* vacant As site near the interface of Al$_2$O$_3$ with As-terminated In$_{0.5}$Ga$_{0.5}$As(001), distance into In$_{0.5}$Ga$_{0.5}$As from interface 1 of 3.8 Å, interface 1 being the upper (001) face of In$_{0.5}$Ga$_{0.5}$As with As termination, against Al$_2$O$_3$, neighbours 2 Ga + 2 In: HSE (remark: one site in one model; includes a wider rearrangement of the stack; not converged with the cell's size; this method missed its lab check) +1/-1 trap level above the In$_{0.5}$Ga$_{0.5}$As valence band edge 0.48 eV, (+1/-1) charge transition level below the CBM of In$_{0.5}$Ga$_{0.5}$As 0.04 eV, ε(+1/-1) − E$_{VBM}$, a-Al$_2$O$_3$ 4.55 eV, CTL (+1/-1) depth below the a-Al$_2$O$_3$ CBM 0.89 eV